{"compound": "CeMnGe", "space_group": "P4/nmm", "method": "r2SCAN meta-GGA", "mean Bader atomic volume of cerium [Å³]": 24.8, "mean Bader atomic volume of manganese [Å³]": 14.6, "mean Bader atomic volume of germanium [Å³]": 26.2}
{"compound": "Cr3Zr2Si", "space_group": "Cmcm", "method": "r2SCAN meta-GGA", "mean Bader atomic volume of zirconium [Å³]": 15.8, "mean Bader atomic volume of chromium [Å³]": 15.4, "mean Bader atomic volume of silicon [Å³]": 20.3}
{"compound": "TaTi2Te6", "space_group": "C2/m", "method": "r2SCAN+rVV10", "mean Bader atomic volume of titanium [Å³]": 10.9, "mean Bader atomic volume of tantalum [Å³]": 15.8, "mean Bader atomic volume of tellurium [Å³]": 34.9}
{"compound": "FrAtBr2", "space_group": "R-3m", "method": "r2SCAN+rVV10", "mean Bader atomic volume of francium [Å³]": 42.5, "mean Bader atomic volume of astatine [Å³]": 44.4, "mean Bader atomic volume of bromine [Å³]": 37.8}
{"compound": "ordered Rb1.5K0.5O3", "space_group": "C2/c", "method": "r2SCAN meta-GGA", "mean Bader atomic volume of rubidium [Å³]": 25.3, "mean Bader atomic volume of potassium [Å³]": 20.2, "mean Bader atomic volume of oxygen [Å³]": 16.3}
{"compound": "CoFe3Hf2", "space_group": "R-3m", "method": "r2SCAN meta-GGA", "mean Bader atomic volume of hafnium [Å³]": 14.3, "mean Bader atomic volume of iron [Å³]": 14.2, "mean Bader atomic volume of cobalt [Å³]": 14.8}
{"compound": "PbRbCsF6", "space_group": "P312", "method": "r2SCAN meta-GGA", "mean Bader atomic volume of cesium [Å³]": 38.1, "mean Bader atomic volume of rubidium [Å³]": 26.4, "mean Bader atomic volume of lead [Å³]": 13.2, "mean Bader atomic volume of fluorine [Å³]": 18.5}
{"compound": "AlRh5Y2B2", "space_group": "P4/mbm", "method": "r2SCAN meta-GGA", "mean Bader atomic volume of yttrium [Å³]": 12.8, "mean Bader atomic volume of rhodium [Å³]": 18.3, "mean Bader atomic volume of aluminum [Å³]": 8.2, "mean Bader atomic volume of boron [Å³]": 8.0}